[DD-PBE0 on HSE06 geometries] wurtzite GaN, nearest-neighbor Al_Ga–Mn_Ga pair, charge -1, spin 5/2, about C1 symmetry, nucleus: Ga with 4 N at 1.90 to 1.96 Å, 3.2 Å from the atom with the most spin: nuclear quadrupole coupling constant (NQCC) of gallium-69 = -12.7 MHz, integrated spin magnetization in the atom's Voronoi volume = 0.010 electrons
[DD-PBE0 on HSE06 geometries] β-Ga2O3, nearest-neighbor Ge_Ga–Zn_Ga pair, charge +1, spin 1/2, on the Ga site with 4 O at a mean 1.84 Å and the Ga site with 4 O at a mean 1.84 Å, about C1 symmetry, nucleus: Ga with 4 O at 1.83 to 1.87 Å, 3.27 Å from the atom with the most spin: nuclear quadrupole coupling constant (NQCC) of gallium-69 = 19.5 MHz, integrated spin magnetization in the atom's Voronoi volume = -0.003 electrons